Simulation summary

With r²SCAN + T-matrix and Boltzmann transport, we obtain for interstitial Fe in C (Fd-3m, No. 227) (charge state -2, free-carrier scattering neglected) (remark: this method missed its lab check on dopants that give free carriers) a defect concentration nd that lowers κL by 10% at 300 K of 8.2e+17 per cm³ and a defect concentration nd that lowers κL by 50% at 300 K of 1.1e+19 per cm³.

Calculations on Ge on the N site in β-Si3N4 (N site with Si coordination number 3 and average bond distance 1.73 Å, supercell moment 0 μB for charge +1, 1 μB for charge 0) with r²SCAN + one-dimensional multiphonon theory with HSE06 coupling (remark: one charge is never the lowest (negative U); from an extrapolated curve; other routes probably dominate; depends on where the coupling is taken; such values missed their lab check badly, and real capture can be far faster) yield a σn(T = 300 K) for direct multiphonon capture of an electron at a defect of charge +1 of 8.4e-15 cm².

With r2SCAN, we obtain for B on the Si site in HfSiO4 (I41/amd, No. 141) (charge -1, atom: Si with 4 O at 1.62 to 1.63 Å, 3.6 Å from the defect) a ground-state q_Bader(Si) of 3.19 e and a Bader charge difference Δq of Si (defective minus pristine crystal) of 0.00 e.

Calculations on an inhibitor layer of butanal (bound by butanal → C4H7O* + ½ H2) on bare Mo(110) slab (simulation cell cross-section 1.54 nm²) with optB88-vdW//r²SCAN+rVV10 (remark: r2SCAN+rVV10 missed its lab check on layers' densities and losses) yield a saturated surface coverage, with filling stopped when sites run out or the energy gain per further molecule is more than 1.9 eV below that of the first of 5.9 molecules per nm².

Calculations on the 14 Zn atoms in amorphous InGaZnO_x (In/Ga/Zn molar ratio 2/2/1) (quenched structure 3, no defects) with r2SCAN (remark: not checked against measurements; a learned potential made the glass) yield a site-averaged Zn 1s binding energy shift ΔEB neglecting final-state effects for the 8 atoms with a first coordination shell of 4 O, relative to the overall Zn average of -0.08 eV and a site-averaged Zn 1s binding energy shift ΔEB neglecting final-state effects for the 3 atoms with a first coordination shell of 5 O, relative to the overall Zn average of -0.05 eV.

Calculations on the gas-phase reaction SiMeCl3 + HF → SiFCl3 + CH4 with CCSD(T)//PBE0-D3(BJ) yield a reaction enthalpy at 298 K of -122.6 kJ mol⁻¹.

With LDA on r²SCAN+rVV10 geometries, we obtain for a wurtzite-phase Al0.67Sc0.33N (0001) layer between two grounded Ta-terminated TaC (111) contacts (8 cation planes in the film, cation-ordered with zigzag chains of the minority species, lattice mismatch taken up by straining the rock-salt TaC, sharp-interface monodomain model) (remark: the same calculation in r2SCAN+rVV10 missed its lab check; carriers spilled into the film in r2SCAN+rVV10, so barriers and fields reflect a pinned band edge, not the interface; includes any change in the interface's bonding) an n-type Schottky barrier for P away from the electrode relative to P toward it of 1.09 eV.

Calculations on the first transition state in the aqueous cleavage of the Si-Si bond of SiH-Si under the dimer of a nine-atom cage cut from Si(100) and capped with H (a cluster model of silicon) by water (3 further explicit waters, in pure water, direct path with no adduct; at this point: Si-O forms, Si-Si breaks and 2 H transfers) with ωB97M-V/SMD//B3LYP-D4 yield a Si(central)–Si(leaving) Wiberg index of 0.23, a charge of the central Si in Knizia's intrinsic atomic orbital scheme of 0.60 e, a partial charge on the leaving silicon from intrinsic atomic orbital analysis of -0.29 e and a Wiberg bond order (WBO) of the forming silicon–oxygen bond of 0.60.

With r²SCAN+rVV10, we obtain for CO2 adsorbed on bare Ti-terminated TiN(111) (1.08 intact molecules per nm²) (remark: the slab's magnetism is unchecked; the slab's magnetism is probably much exaggerated; at best metastable, as a reacted form is lower in r2SCAN+rVV10) a shortest bond from adsorbate O to surface Ti of 2.15 Å, a shortest bond from adsorbate C to surface Ti of 2.12 Å and a largest change in C-O bond length on adsorption of 0.210 Å.

With B2GP-PLYP-D3(BJ)//ωB97X-D3(BJ), we obtain for gaseous SiMeF3 (name: trifluoro(methyl)silane) (remark: not checked against measurements) a vertical ionization energy of 13.14 eV and an ionization energy (adiabatic) of 11.65 eV.

Calculations on Ga_S defect in a free-standing GaS monolayer with rev-vdW-DF2 (remark: the same atoms are lower as another defect; such values missed their lab check) yield a (2+/1+) level relative to the valence band maximum of -0.53 eV, a (2+/1+) level's depth below the conduction band minimum of 2.96 eV, a (+2/+1) charge transition level relative to the vacuum level of -6.97 eV, a (1+/0) level relative to the valence band maximum of 0.38 eV, a donor ionization energy (1+/0) of 2.05 eV and a (+1/0) charge transition level relative to the vacuum level of -6.07 eV.

With CCSD(T)//ωB97X-D3(BJ), we obtain for the gas-phase ion-pair formation e⁻ + Cu(NEtMe) → Cu⁻ + NEtMe⁺ (rearranged) + e⁻ (remark: not checked against measurements) a thermodynamic energy threshold E_thr at 0 K of 6.15 eV.